DFT results

We ran r2SCAN+rVV10 on the reaction O-H* + SiH3Me → O-SiH2Me* + H2 (SiH3Me = methylsilane) on methylated amorphous SiO<sub>2</sub> as a model for SiOCH, with 2.8 Si–CH<sub>3</sub> nm⁻² and 1.4 OH nm⁻² (1.45 nm² cell) (remark: one patch of a glass that a learned potential made; the slab may have a lower form) and found that its length of the new Si-O bond in the product is 1.65 Å.